Formula; System; Theory; Remark; Result
a C dangling bond (backed by three Si, a C adatom on the hollow site) near the interface of SiO2 on the polar faces of 4H-SiC (model 3); 0.5 Å into the amorphous SiO2 from interface 1, the Si face, (0001), of 4H-SiC against SiO2, total charge 0, reaction: C• + H2 → C-H + H; HISS; "one path at one site in one model; the reactants have a lower arrangement; the products have a lower arrangement; the same calculation in HSE06 missed its lab check"; reaction energy ΔE_r (E_FS − E_IS) -0.35 eV
Si(100)-(2×1) with two F atoms per dimer, one at each end; "Sn atom (in C6H18N3Sn; bonded to 3 N, and to F of the surface) of reacted Sn(NMe2)4 (split into C6H18FN3Sn (with F from the slab, with no bond to the surface) and C2H6N (on Si)), coverage 0.85 per nm²"; PBEsol ΔSCF on r²SCAN+rVV10 geometries; "not checked against measurements; other products may be lower"; Sn 3d5/2 core-level shift vs. Sn bonded to 4 N in gas-phase tetrakis(dimethylamido)tin 1.00 eV
amorphous In-Ga-Zn oxide (In:Ga:Zn = 2:3:1); O atom (bonded to 1 In, 1 Ga and 1 Zn at 1.81 to 2.08 Å), defect-free, quenched sample 7; r2SCAN; "such values missed their lab check; a learned potential made the glass"; "¹⁷O NMR quadrupolar coupling parameter C_Q -5.21 MHz; EFG asymmetry parameter η 0.85"
nickel disilicide; open ledge with line direction [11-2] on the (111)-oriented surface, fluorite structure, unreconstructed, terrace ending in a whole Si-Ni-Si layer, one layer high, from the vicinal (597) surface with terraces 13.3 Å wide, second lowest-energy edge termination in PBEsol at midway chemical potentials, whose least coordinated atom is Si with 5 neighbours, with 1 more Si atom per period than the crystal and its terraces would have; LDA on rescaled PBEsol geometries; such dipoles came out smaller than the few measured ones; step dipole moment per repeat unit (positive when it reduces the work function) -0.283 D